{"compound": "a-InGaZnO (In:Ga:Zn = 1:4:1)", "system": "mean spectrum of 8 random O atoms, pristine, quenched model 1, 1 eV broadening, energies calibrated against the measured ZnO peak", "method": "r2SCAN with a full core hole", "remark": "such values missed their lab check; a learned potential made the glass", "E_onset (O K-edge, σ = 0.25 Mb) [eV]": 532.66, "normalized first moment of the O K-edge XAS spectrum over 528–548 eV [eV]": 538.62, "O K-edge absorption peak energy (single peak) [eV]": 534.9}
{"compound": "amorphous In-Zn-O with In:Zn = 1:2", "system": "O atom (neighbours Zn at 1.93 Å (which has 4 O), Zn at 1.97 Å (4 O), Zn at 1.97 Å (4 O), In at 2.20 Å (5 O); 2.74 Å from the defect) at an O vacancy (charge 0; the missing O was bonded to 2 In and 2 Zn; nearest metals Zn at 1.7 Å, In at 2.1 Å, In at 2.1 Å, Zn at 2.7 Å and Zn at 3.3 Å), broadened by 1 eV, energy scale aligned to the experimental peak of ZnO", "method": "r2SCAN with half a core hole", "remark": "such values missed their lab check; a learned potential made the glass; it may ionize in a larger cell", "E_onset (O K-edge, σ = 0.25 Mb) [eV]": 531.19, "normalized first moment of the O K-edge XAS spectrum over 528–548 eV [eV]": 538.77, "oxygen K-edge absorption peak energy (1st of 3 peaks) [eV]": 537.3, "E_peak (O K-edge XAS, 2nd of 3 peaks) [eV]": 543.7, "energy position of peak 3 of 3 in the O K-edge absorption spectrum [eV]": 546.5}
{"compound": "a-InGaZnO (In:Ga:Zn = 1:2:1)", "system": "O atom (neighbours Ga at 1.85 Å (which has 4 O), Zn at 1.92 Å (4 O), In at 2.06 Å (4 O); 3.03 Å from the defect) at an O vacancy (charge 0; the missing O was bonded to 1 In, 1 Ga and 1 Zn; nearest metals Ga at 1.7 Å, Zn at 1.7 Å, In at 2.9 Å, Ga at 3.1 Å and Ga at 3.2 Å), broadened by 1 eV, energy scale aligned to the experimental peak of ZnO", "method": "r2SCAN with a full core hole", "remark": "such values missed their lab check; a learned potential made the glass; includes a lasting rearrangement of the glass", "E_onset (O K-edge, σ = 0.25 Mb) [eV]": 531.74, "normalized first moment of the O K-edge XAS spectrum over 528–548 eV [eV]": 538.50, "oxygen K-edge absorption peak energy (1st of 4 peaks) [eV]": 534.7, "E_peak (O K-edge XAS, 2nd of 4 peaks) [eV]": 537.0, "energy position of peak 3 of 4 in the O K-edge absorption spectrum [eV]": 539.2, "energy of the 4th of 4 peaks in the oxygen K-edge X-ray absorption spectrum [eV]": 545.0}
{"compound": "a-InGaZnO (In:Ga:Zn = 3:2:1)", "system": "O atom (of a hydroxyl; neighbours In at 2.15 Å (which has 6 O), In at 2.19 Å (5 O), Zn at 2.42 Å (5 O); H at 0.985 Å; 0.98 Å from the defect) at interstitial H (charge +1; as a hydroxyl; nearest metals In at 2.4 Å, In at 2.6 Å, Ga at 2.6 Å, Ga at 2.6 Å and Zn at 2.7 Å), broadened by 1 eV, energy scale aligned to the experimental peak of ZnO", "method": "r2SCAN with a full core hole", "remark": "such values missed their lab check; a learned potential made the glass", "E_onset (O K-edge, σ = 0.25 Mb) [eV]": 533.36, "normalized first moment of the O K-edge XAS spectrum over 528–548 eV [eV]": 539.07, "oxygen K-edge absorption peak energy (1st of 3 peaks) [eV]": 535.1, "E_peak (O K-edge XAS, 2nd of 3 peaks) [eV]": 538.1, "energy position of peak 3 of 3 in the O K-edge absorption spectrum [eV]": 539.7}